formula	symmetry	case	theory	remark	result
clean (110) surface of tungsten	-	reaction SiH(NMe2)3 → SiH(NMe2)2* + NMe2* (SiH(NMe2)3 = tris(dimethylamino)silane) at a full inhibitor layer of butanethiol (bound by BuSH → C4H9* + S* + ½ H2; 2.7 per nm²), simulation cell cross-section 1.48 nm²	rev-vdW-DF2//r2SCAN+rVV10	not checked against measurements; an unconfirmed saddle; the inhibitors move aside, over an unknown barrier	E_TS − E(separated reactants) 1.61 eV; activation energy E_a referenced to the adsorbed state 2.41 eV; increase in TS energy caused by the inhibitor, relative to the uninhibited surface, each at its best site 3.34 eV
AlCpCl2 adsorbed on Al-terminated Al3Ti(110)	-	-	optB88-vdW//rev-vdW-DF2	the same calculation in rev-vdW-DF2 missed its lab check	chemisorption or physisorption energy (negative if bound) -2.18 eV; formation energy referenced to solid Al and gas-phase CH₄, HCl and H₂ 1.24 eV
Cu	No. 225	tungsten as a solute on the (111) face, unreconstructed vicinal (557), A-type steps, 12.4 Å terraces, W substituting for a mid-terrace surface Cu atom, one per 7.6 Å of step length	PBEsol	-	height relative to the unrelaxed terrace -0.04 Å; closest W-Cu contact 2.52 Å
transition structure for the gas-phase conversion of H₂O and Si(NH₂)(OSiH₃)₃ into NH₃ and Si(OH)(OSiH₃)₃	-	singlet path; second reactant: a molecular model of an amino group on oxide; surface modeled: silicon oxynitride	ωB97X-D3(BJ)	-	bond-breaking H···O distance 1.78 Å; H-O Mayer bond order (breaking bond) 0.10; bond-breaking Si···N distance 1.87 Å; Si-N Mayer bond order (breaking bond) 0.83; distance between the H and N atoms of the bond being made 1.04 Å; H–N Mayer bond order (forming bond) 0.88